{"formula": "cubic niobium nitride (100)/tetragonal barium trisulfide (001) junction", "xc": "r2SCAN+rVV10", "remark": "this method failed a lab check: work of separation", "work of separation [J/m²]": 1.50}